First-principles data

Cs1 La1 S1 Te1 in R3m, neutral Cs vacancy defect, 28-atom cell
functional: PBEsol+D3(BJ)
remark: doubtful
net spin magnetic moment per cell: 0.187 μB
maximum spin magnetic moment on a single atom: 0.012 μB